Computed values

Al1 B1 Ga1 P3 in P1, No. 1
functional: DFT (r2SCAN)
bulk modulus B0: 107 GPa